Crystal	Space group	Method	Remark	Result
MgNi$_{5}$Ga$_{2}$	I4/mmm, no. 139	r2SCAN	-	V/N 11.8 Å^3/atom
LaPtAu2	C2/c	r2SCAN	elastically unstable	D$_{calc}$ 14 g/cm³
La$_{4}$ZnAl$_{2}$	R$\bar{3}$m, no. 166	r2SCAN	-	heat of formation -0.27 eV/atom
ZrVMo	Imma	r2SCAN	-	smallest molybdenum–molybdenum separation d$_{min}$ 2.61 angstrom; nearest-neighbour bond length d(V–Mo) 2.64 angstrom; nearest-neighbour bond length d(Zr–V) 3.08 angstrom
Hf3O3N2	Cm	r2SCAN	-	band-gap shift per unit pressure 2.5 meV/GPa; calculated slope of E$_{g}$ versus the natural logarithm of volume -0.49 eV; calculated slope of the minimum direct gap vs. ln(V/V$_{0}$) -1.15 eV; bulk modulus 199 GPa
Ti$_{2}$(SO$_{4}$)$_{3}$	P$\bar{1}$, no. 2	r2SCAN+U	-	hole effective mass at 10° from [1$\bar{1}$1] 7.3 m0; hole effective mass at 15° from [10$\bar{1}$] 9.4 m0; hole effective mass m$_{h}$* at 2° from [010] 32 m0
Li$_{4}$TmY$_{3}$Se$_{8}$	R$\bar{3}$m, no. 166	r2SCAN	-	nearest-neighbour bond length d(Li–Se) 2.83 angstrom; nearest-neighbour bond length d(Tm–Se) 2.83 angstrom; nearest-neighbour bond length d(Y–Se) 2.85 angstrom
C$_{16}$H$_{20}$N$_{2}$O	C2, no. 5	r2SCAN+rVV10	-	electric field gradient V$_{zz}$ at O -14.0 ×10²¹ V/m²; electric field gradient asymmetry η at the oxygen nucleus 0.46; absolute value of the nuclear quadrupole coupling constant of oxygen 8.70 MHz; highest NQR transition frequency for O 2.51 MHz